Simulation summary

When a shorted capacitor of wurtzite Al0.67Sc0.33N (0001) between Mo(110) electrodes (8 cation planes thick, ordered alloy with zigzag chains of the rarer cation, bcc Mo strained to fit the film, abrupt single-domain model, polarized from bottom to top, with one N vacancy in the layer of cation plane 4 from the bottom, one per 83 Å², neutral cell, planes counted from the interface that the polarization points away from) is calculated with r2SCAN+rVV10 (remark: not checked against measurements), the shift of the local bands in cation layer 1 caused by the defect, measured from the Fermi energy is -0.06 eV, the shift of the local bands in cation layer 2 caused by the defect, measured from the Fermi energy is -0.21 eV, the shift of the local bands in cation layer 3 caused by the defect, measured from the Fermi energy is -0.31 eV, the shift of the local bands in cation layer 4 caused by the defect, measured from the Fermi energy is -0.54 eV, the shift of the local bands in cation layer 5 caused by the defect, measured from the Fermi energy is -0.34 eV and the shift of the local bands in cation layer 6 caused by the defect, measured from the Fermi energy is -0.24 eV.